Calculated properties

With DFT-r2SCAN, we obtain for C on O's site next to interstitial F in alpha-quartz SiO2 [P3221] (charge -1, C1 symmetry, atom: the defect's C, with 1 F and 2 Si as neighbours) a maximum eigenvalue of the atom's 3×3 on-site Hessian block (all other atoms frozen) of 54.7 eV/Å², an on-site force constant along the intermediate principal axis (all other atoms fixed) of 29.2 eV/Å² and an on-site IFC (softest axis, other atoms fixed) of 4.20 eV/Å².
With ωB97X-D3(BJ), we obtain for gaseous CoI(CO)⁺ (quartet, cation of: carbonyliodocobalt) (remark: a ground state's spin is unsure) a Co–I interatomic distance of 2.387 Å, a Co–C interatomic distance of 2.026 Å and a ∠C–Co–I of 179 degrees.
Calculations on a native O interstitial in cubic Y₂O₃ [Ia3̄] (charge -1, spin 1/2, about C1 symmetry, nucleus: Y with 6 O at 2.24 to 2.32 Å, 3.96 Å from the atom with the most spin) with DFT-HSE06 (remark: this charge is never the stable one; the isotropic part lacks core polarization) yield an isotropic hyperfine constant a of yttrium-89 of -0.88 MHz and a ⁸⁹Y uniaxial hyperfine constant (A∥ − a_iso)/2 of -0.70 MHz.
Calculations on yttrium- and titanium-doped Pca2_1 HfO₂ with the two dopants on 6.25% and 3.12% of the cation sites respectively and 1.56% of the O sites vacant for charge compensation (at zero stress, single quasirandom Hf₂₉Y₂TiO₆₃ supercell without domain walls, tensor axes: 1 long axis, 3 along P (P = 0 in fluorite)) with r²SCAN+rVV10 (remark: not checked against measurements) yield an elastic stiffness constant C11 of 386 GPa, an elastic stiffness constant C22 of 399 GPa, an elastic stiffness constant C33 of 400 GPa, an elastic stiffness constant C23 of 134 GPa, an elastic stiffness constant C13 of 120 GPa and an elastic stiffness constant C12 of 153 GPa.
Calculations on an O dangling bond (backed by one Si) with added H near the interface of SiO2 on Si(001) (model 4) (7.4 angstroms inside the SiO₂ (amorphous) from interface 1) with DFT-HSE06 (remark: one site in one model; shallow levels aren't counted; a lower structure may be missing) yield a stable charge state throughout the Si band gap of 0.00 e.
With rev-vdW-DF2 in Quantum ESPRESSO on VASP's geometries, we obtain for a bilayer of H-WSTe (S-W-Te from the bottom) on WSe2 midway between AbA BcB and AbA CaC stacking (stacking listed bottom to top, anions in uppercase, layers strained to a common in-plane lattice constant) (remark: not checked against measurements; sensitive to the choice of valence shells) an E − E(AbA BcB) of 19.67 meV per unit cell.
Calculations on an isolated slab with 4 metal-atom layers built from bulk P21/c HfO₂ in the (1̄11) orientation (nothing adsorbed on either face) with r²SCAN+rVV10 (remark: this method missed its lab check) yield an expansion (+) or contraction (−) of the 1–2 cation layer spacing relative to bulk (numbering starts at the outermost layer, both faces averaged) of 0.6 % and an expansion (+) or contraction (−) of the 2–3 cation layer spacing relative to bulk (numbering starts at the outermost layer, both faces averaged) of 0.2 %.
With DFT-r2SCAN, we obtain for wurtzite Al₀.₆₇Sc₀.₃₃N with 2.08% Ca and 2.08% Ti on the cation sublattice (stress-free, Al₃₀Sc₁₆TiCaN₄₈ SQS supercell, one configuration, monodomain) (remark: not checked against measurements) an e33 of 2.51 C m⁻², an e31 of -0.66 C m⁻², an e15 of -0.23 C m⁻² and a piezoelectric stress constant e31,f of a clamped thin film of -2.29 C m⁻².
With transition-state theory with Eckart tunneling on r²SCAN-D4//ωB97X-D3(BJ), we obtain for the gas-phase reaction CH3CH2SH + SiF(OSiH3)3 → HF + Si(OSiH3)3(SCH2CH3) (second reactant: a molecular model of a fluoride; surface modeled: silica) (remark: not checked against measurements) a log10 k_HPL at 100 °C (k in cm³/molecule/s) of -36.9, a log10 k_HPL at 200 °C (k in cm³/molecule/s) of -32.6, a log10 k_HPL at 300 °C (k in cm³/molecule/s) of -29.7 and a log10 k_HPL at 400 °C (k in cm³/molecule/s) of -27.6.
Calculations on an NbOI2-type monolayer of NbOI2 (at -2% biaxial strain, relaxed from a polar start) with DFT (LDA) (remark: not checked against measurements; it has no polar well) yield a VBM relative to the vacuum level above of -5.266 eV and a CB edge position vs. top vacuum level of -4.725 eV.
Calculations on monoclinic (P21/c) HfO2 with Al on 6.25% of the cation sites, compensating vacancies on 1.56% of the O sites and uncompensated vacancies on 1.56% of the O sites (stress-free, one quasi-random Hf30Al2O62 cell) with DFT-r2SCAN (remark: not checked against measurements) yield a shortest pseudocubic lattice parameter of 5.110 Å, an intermediate pseudo-cubic cell parameter of 5.136 Å and a longest pseudocubic lattice parameter of 5.292 Å.
Calculations on the gas-phase reaction SnH3(NH2) → SnH2 + NH3 with r²SCAN-D4//PBE0-D3(BJ) (remark: not checked against measurements) yield a one-step enthalpic barrier at 298 K of 185.2 kJ mol⁻¹.
With PW6B95-D3(BJ)//ωB97X-D3(BJ), we obtain for gas-phase silyl group transfer between AlCl₃ and Si₂H₆ producing Al(SiH₃)Cl₂ and SiH₃Cl (remark: not checked against measurements; part of the path wasn't followed, so the barrier may be higher) a singlet TS enthalpy relative to isolated reactants (T = 298 K) of 103.1 kJ mol⁻¹.
Calculations on an isolated system of one neutral nitrogen atom and one neutral chromium atom (lowest-lying state found, measured from the free-atom dissociation limit) with scalar-relativistic CCSD(T) (remark: not checked against measurements) yield a pair interaction energy at an interatomic distance of 1.4 Å of -2.786 eV.
With LAK with a full core hole on r²SCAN geometries, we obtain for an O atom (neighbours Ga at 1.82 Å (which has 5 O), Zn at 1.91 Å (4 O), Zn at 2.07 Å (5 O)) in amorphous In-Ga-Zn oxide (In:Ga:Zn = 1:3:2) (defect-free, quenched sample 4, 1 eV broadening, energy scale calibrated to ZnO's measured peak) (remark: such values missed their lab check; a learned potential made the glass) an E_onset (O K-edge, σ = 0.25 Mb) of 532.09 eV, an intensity-weighted mean energy of the O K-edge absorption (528–548 eV) of 538.62 eV, an O K-edge XANES peak energy (peak 1 of 4) of 534.4 eV, an energy of the 2nd of 4 peaks in the O K-edge XANES of 536.9 eV, an oxygen K-edge NEXAFS peak position (3rd peak out of 4) of 539.4 eV and an O K-edge XAS peak position (4th of 4 peaks) of 546.5 eV.
With optB88-vdW//rev-vdW-DF2, we obtain for RhCl₃/Rh(211) (remark: the same calculation in rev-vdW-DF2 missed its lab check on binding energies; some starts fell apart, so it may be short-lived) an adsorption Gibbs free energy ΔG_ads(T, p) at T = 200 °C and p = 10 Pa, harmonic approximation of -4.68 eV, an adsorption Gibbs free energy ΔG_ads(T, p) at T = 300 °C and p = 10 Pa, harmonic approximation of -4.40 eV and an adsorption Gibbs free energy ΔG_ads(T, p) at T = 400 °C and p = 10 Pa, harmonic approximation of -4.11 eV.
With r²SCAN+rVV10, we obtain for a Ge DB backed by three Ge atoms near the Ge(001)/GeO₂ interface (0.9 Å into the Ge from interface 1, total charge 0, reaction: Ge• + H2 → Ge-H + H) (remark: one path at one site in one model; the end is hardly a minimum; not checked against measurements) an E_a,rev of 0.01 eV and a ΔE = E_final − E_initial of 1.45 eV.
With r²SCAN+rVV10, we obtain for an isolated Mo atom on 2×1-reconstructed Si(100) with each dimer atom capped by one Cl (remark: the adatom is metastable, as it's lower once it enters or rearranges the surface; it lies within the top layers, so is no ordinary adatom) a nearest-neighbour distance to Si at the preferred adsorption site of 2.45 Å, a height h at the preferred adsorption site, above the top atom of the clean surface of -3.05 Å, a net Bader charge at the lowest-energy adsorption site of 0.37 e and a size of the adatom's Hirshfeld spin moment at its lowest-energy binding site of 0.00 μ_B.
Calculations on missing O atom near the interface of an Al₂O₃ film on GaN(0001) (Al₂O₃/GaN interface #1 (Ga-polar, (0001)), 2.7 Å on the amorphous Al₂O₃ side, bonded to 3 Al, E_F at the valence-band top of GaN, O₂ molecules as reference) with HISS (remark: one site in one model; includes a wider rearrangement of the stack; not converged with the cell's size; a lower structure may be missing; not checked against measurements) yield a formation energy for a defect charge of +2 of -1.23 eV.
Calculations on the reaction CH3C(O)CHCCH2* → CH3CO* + CH2CCH* on Si-terminated IrSi(011) (axes b < a < c) with RPBE//rev-vdW-DF2 yield an activation barrier relative to the adsorbed reactant of 1.06 eV and an E_TS − E(gas-phase reactant) of -0.48 eV.
Calculations on the reaction TiCl4* → TiCl3* + Cl* on Al-terminated Al3Ti(110) with rev-vdW-DF2 (remark: this method missed its lab check) yield an activation barrier relative to the adsorbed reactant of 0.56 eV and an E_TS − E(gas-phase reactant) of -1.78 eV.
Calculations on a C atom (in C4F6; bonded to 2 F and C, and to Si of the surface) of reacted hexafluorobutadiene (inserted into a surface Ge-Si bond) on (100)-oriented Si₀.₅Ge₀.₅ in the 2×1 dimer reconstruction with one chemisorbed H at every dimer atom (adsorbed at an areal density of 0.82/nm²) with PBEsol ΔSCF on r²SCAN+rVV10 geometries (remark: its lab check passed, but had no case like this; one random arrangement of the alloy; other products may be lower) yield an E_B(C 1s) (adsorbate-free surface E_vac = 0, calibrated to one experimental line) of 293.53 eV.
With ωB97X-D3(BJ), we obtain for gaseous V(OMe)3⁺ (doublet, cation of: trimethoxovanadium) a center–ligand internuclear distance R(V–O) of 1.684 Å and an O–V–O angle of 120 degrees.
With optB88-vdW//rev-vdW-DF2, we obtain for the dissociation of adsorbed HCOO into adsorbed HCO and O on Ru(0001) (remark: not checked against measurements) a reaction energy with each species adsorbed separately of -0.09 eV.